Calculated properties

- zinc blende BN, boron self-interstitial, net spin 0 μB at charge +1 and 1 μB at charge 0, in a metastable form at charge 0: r2SCAN (remark: this method missed its lab check) transition level above valence band (+1/0) 3.81 eV, transition level below conduction band (+1/0) 1.19 eV
- alpha-Al2O3, interstitial phosphorus: r²SCAN with HSE06 band edges (remark: a lower state may be missing; an unsure finite-size correction; the host's gap may be too narrow) transition level above valence band (+5/+4) 1.59 eV
- CaF2 (Fm-3m), C on F's site: r²SCAN with HSE06 band edges (remark: an unsure finite-size correction; the host's gap may be too narrow) transition level above valence band (+5/+3) 2.30 eV, transition level below conduction band (+5/+3) 7.14 eV, transition level above valence band (+3/+2) 3.24 eV, transition level below conduction band (+3/+2) 6.21 eV
- AlN (aluminum nitride), calcium substitutional on aluminum complexed with a lithium substitutional on aluminum, in its lowest form at each charge: HSE06 (remark: the pair may not be bound; its two charges lie on unlike sites or axes; not checked against measurements) transition level above valence band (-2/-3) 2.62 eV, pressure coefficient of the transition level's height above the valence band (-2/-3) 6 meV/GPa, pressure coefficient of the transition level's depth below the conduction band (-2/-3) 38 meV/GPa
- HfO2 (Pca21), Sr on Hf's site next to Ti on Hf's site, in its lowest form at each charge: HSE06 (remark: the pair may not be bound; its two charges lie on unlike sites or axes; not checked against measurements) transition level above valence band (-2/-3) 4.16 eV, pressure coefficient of the transition level's height above the valence band (-2/-3) 23 meV/GPa, pressure coefficient of the transition level's depth below the conduction band (-2/-3) -14 meV/GPa
- monoclinic ZrO2 (P21/c), vanadium (V, which isn't a vacancy) on Zr's site, in its lowest form at each charge: DD-r²SCAN (remark: not checked against measurements) transition level above valence band (0/-1) 2.68 eV, pressure coefficient of the transition level's height above the valence band (0/-1) 20 meV/GPa, pressure coefficient of the transition level's depth below the conduction band (0/-1) -18 meV/GPa
- stibnite (S3Sb2), interstitial gold: r²SCAN+rVV10 with HSE06 band edges (remark: a lower state may be missing; spin-orbit coupling matters here, and is left out; less sure for a partly filled d or f shell) transition level above valence band (+1/-1) 1.21 eV, transition level below conduction band (+1/-1) 0.61 eV
- cubic La2O3, interstitial tantalum: r²SCAN with HSE06 band edges (remark: a lower state may be missing; spin-orbit coupling matters here, and is left out; less sure for a partly filled d or f shell; r2SCAN misplaces the host's 4f levels; a charge may not be stable; the host's gap may be too narrow) transition level above valence band (0/-1) 4.38 eV, transition level below conduction band (0/-1) 0.55 eV
- zinc-blende InP (F-43m), Nb on In's site, net spin 1 μB at charge +1 and 2 μB at charge 0: HISS (remark: this method missed its lab check) transition level above valence band (+1/0) 0.63 eV, transition level below conduction band (+1/0) 1.10 eV
- tetragonal GaAlSb2 (gallium aluminum antimonide) (P-4m2), boron substitutional on antimony, an ordered alloy: r²SCAN+rVV10 with HSE06 band edges + a hydrogenic model with r²SCAN's band mass (remark: spin-orbit coupling matters here, and is left out) transition level above valence band (0/-1) 0.02 eV, transition level below conduction band (0/-1) 1.07 eV, transition level above valence band (-1/-2) 0.09 eV, transition level below conduction band (-1/-2) 1.01 eV
- Ga adatom on free-standing monolayer 2H-WS2: dielectric-dependent range-separated hybrid r²SCAN (remark: depends on the cell's size; such values missed their lab check) transition level above valence band (0/-1) 2.99 eV, transition level below conduction band (0/-1) -0.07 eV, transition level relative to the vacuum level (0/-1) -3.44 eV
- zinc blende SZn, vacancy on the sulfur sublattice, net spin 0 μB at charge 0 and 1 μB at charge -1: r2SCAN (remark: this method missed its lab check) transition level above valence band (0/-1) 2.47 eV, transition level below conduction band (0/-1) 0.24 eV
- alpha-quartz SiO2 (P3221), Al on Si's site next to interstitial H, in its lowest form at each charge: DD-r²SCAN (remark: not checked against measurements) transition level above valence band (+1/0) 1.83 eV, pressure coefficient of the transition level's height above the valence band (+1/0) 14 meV/GPa, pressure coefficient of the transition level's depth below the conduction band (+1/0) 115 meV/GPa
- wurtzite GaN (P63mc), Li on Ga's site next to P on N's site, in its lowest form at each charge: r2SCAN (remark: not checked against measurements) transition level above valence band (-1/-2) 1.52 eV, pressure coefficient of the transition level's height above the valence band (-1/-2) 12 meV/GPa, pressure coefficient of the transition level's depth below the conduction band (-1/-2) 24 meV/GPa
- tetragonal Zn2SnO4 (zinc tin oxide) (P4_122), interstitial titanium: HSE06 (remark: a lower state may be missing; less sure for a partly filled d or f shell; the host's gap may be too narrow; the guest may have taken a host atom's site; this method missed its lab check) transition level above valence band (+4/+3) 2.26 eV, transition level below conduction band (+4/+3) 1.05 eV
- cubic MgZn7Se8 (magnesium zinc selenide) (F-43m), interstitial platinum, an ordered alloy: DD-RSH-CAM (remark: a lower state may be missing; spin-orbit coupling matters here, and is left out; less sure for a partly filled d or f shell; this method missed its lab check) transition level above valence band (+2/+1) 0.60 eV, transition level below conduction band (+2/+1) 2.60 eV, transition level above valence band (+1/0) 0.96 eV, transition level below conduction band (+1/0) 2.25 eV
- CdTe (cadmium telluride), lead substitutional on cadmium: G0W0 from r²SCAN + r²SCAN+rVV10 relaxation energies (remark: spin-orbit coupling matters here, and is left out; not converged with the cell's size; not checked against measurements) transition level above valence band (+1/0) 0.61 eV
- GaP (gallium phosphide), osmium substitutional on gallium, net spin 0 μB at charge +1 and 1 μB at charge 0: r2SCAN (remark: this method missed its lab check) transition level above valence band (+1/0) 0.78 eV, transition level below conduction band (+1/0) 1.07 eV
- MgZnSe2 (P-4m2), Zr on Zn's site, an ordered alloy: G0W0 from r²SCAN + r²SCAN+rVV10 relaxation energies (remark: less sure for a partly filled d or f shell; the host's gap may be too narrow; not converged with the cell's size; not checked against measurements) transition level above valence band (+2/+1) 1.96 eV
- diamond cubic Si (Fd-3m), Al on Si's site next to Se on Si's site, net spin 0 μB at charge +1 and 1 μB at charge 0: DD-r²SCAN transition level above valence band (+1/0) 0.86 eV, transition level below conduction band (+1/0) 0.29 eV
- zircon-type HfO4Si, nitrogen substitutional on oxygen complexed with a titanium substitutional on hafnium, in its lowest form at each charge: DD-r²SCAN (remark: its two charges lie on unlike sites or axes; not checked against measurements) transition level above valence band (+1/0) 2.28 eV, pressure coefficient of the transition level's height above the valence band (+1/0) -5 meV/GPa, pressure coefficient of the transition level's depth below the conduction band (+1/0) 30 meV/GPa
- cubic O3Y2 (Ia-3), aluminum substitutional on yttrium complexed with a silicon substitutional on yttrium, in its lowest form at each charge: HSE06 (remark: its two charges lie on unlike sites or axes; not checked against measurements) transition level above valence band (+1/-1) 4.82 eV, pressure coefficient of the transition level's height above the valence band (+1/-1) 54 meV/GPa, pressure coefficient of the transition level's depth below the conduction band (+1/-1) -25 meV/GPa
- cubic InAl3As4 (indium aluminum arsenide) (P-43m), copper substitutional on aluminum, an ordered alloy: HSE06 (remark: less sure for a partly filled d or f shell; this method missed its lab check) transition level above valence band (0/-1) 0.50 eV, transition level below conduction band (0/-1) 1.66 eV, transition level above valence band (-1/-2) 0.98 eV, transition level below conduction band (-1/-2) 1.17 eV
- ZnTe (zinc telluride), interstitial platinum: G0W0 from r²SCAN + r²SCAN+rVV10 relaxation energies (remark: a lower state may be missing; spin-orbit coupling matters here, and is left out; less sure for a partly filled d or f shell; a charge may not be stable; not converged with the cell's size; not checked against measurements) transition level above valence band (0/-1) 2.52 eV, transition level above valence band (-1/-2) 2.50 eV
- cubic Al8As7Sb (F-43m), tungsten substitutional on aluminum, an ordered alloy, on the 16e site with 3 As + 1 Sb neighbours at a mean 2.49 Å: HSE06 (remark: spin-orbit coupling matters here, and is left out; less sure for a partly filled d or f shell) transition level above valence band (+1/0) 1.17 eV, transition level below conduction band (+1/0) 0.50 eV
- ZnO (zinc oxide), indium substitutional on zinc complexed with a vacancy on the oxygen sublattice, net spin 0 μB at charge +3 and 1 μB at charge +2, in a metastable form at charge +3: HSE06 (remark: one charge is never the lowest (negative U); the pair isn't bound at some charges) transition level above valence band (+3/+2) 0.48 eV, transition level below conduction band (+3/+2) 2.06 eV
- cubic O3Sc2 (Ia-3), interstitial nitrogen: HSE06 (remark: a lower state may be missing; a charge may not be stable; the host's gap may be too narrow; this method missed its lab check) transition level above valence band (+2/+1) 2.08 eV, transition level below conduction band (+2/+1) 3.63 eV, transition level above valence band (+1/0) 2.21 eV, transition level below conduction band (+1/0) 3.50 eV
- luzonite AlAs4Ga3, hafnium substitutional on aluminum, an ordered alloy: DD-RSH-CAM (remark: spin-orbit coupling matters here, and is left out; less sure for a partly filled d or f shell; this method missed its lab check) transition level above valence band (+1/0) 1.44 eV, transition level below conduction band (+1/0) 0.45 eV
- 4H-CSi, germanium substitutional on silicon complexed with an oxygen substitutional on carbon, in its lowest form at each charge: HSE06 (remark: its two charges lie on unlike sites or axes; not checked against measurements) transition level above valence band (+2/+1) 1.81 eV, pressure coefficient of the transition level's height above the valence band (+2/+1) 12 meV/GPa, pressure coefficient of the transition level's depth below the conduction band (+2/+1) -10 meV/GPa
- diamond-cubic Ge (Fd-3m), Ag on Ge's site, in its lowest form at each charge: DD-r²SCAN (remark: the spin is unsure; one charge would lose its carrier to a band) transition level above valence band (+1/0) -0.03 eV, pressure coefficient of the transition level's height above the valence band (+1/0) 4 meV/GPa, pressure coefficient of the transition level's depth below the conduction band (+1/0) 44 meV/GPa; vs experiment: Ge (Fd-3m): defect level above the valence band 0.035 eV (for Ag, donor, substitutional, DLTS)
- Si2N2O (Cmc21), B on Si's site next to P on Si's site, in its lowest form at each charge: HSE06 (remark: its two charges lie on unlike sites or axes; not checked against measurements) transition level above valence band (+1/0) 0.23 eV, pressure coefficient of the transition level's height above the valence band (+1/0) 59 meV/GPa, pressure coefficient of the transition level's depth below the conduction band (+1/0) -1 meV/GPa
- normal spinel Al2MgO4, interstitial tantalum: HSE06 (remark: a lower state may be missing; spin-orbit coupling matters here, and is left out; less sure for a partly filled d or f shell; the host's gap may be too narrow; this method missed its lab check) transition level above valence band (+4/+3) 3.59 eV, transition level below conduction band (+4/+3) 3.59 eV, transition level above valence band (+3/+2) 4.84 eV, transition level below conduction band (+3/+2) 2.34 eV, transition level above valence band (+2/+1) 5.66 eV, transition level below conduction band (+2/+1) 1.52 eV